Calculated properties

Within MACE-MPA-0 (machine-learned potential), rhombohedral Bi1 K1 Li1 Nb1 O6 (R3) is found to have an elastic modulus C11 of 115.6 GPa, an elastic modulus C12 of 12.62 GPa, an elastic modulus C13 of 12.94 GPa, an elastic modulus C33 of 140.4 GPa, an elastic modulus C44 of 1.39 GPa and a highest Gamma-point phonon wavenumber of the calculated cell of 753.4 cm-1.